Computed values

Within DFT-r2SCAN, CaPdSn₃ (space group I4mm) is found to have an elastic shear modulus of 12.9 GPa, a Young's modulus of elasticity of 36.3 GPa, a Poisson coefficient of 0.41, a calculated density of 6.54 g/cm³, a bulk modulus under hydrostatic loading of 64.8 GPa and a universal anisotropy factor AU of 0.71.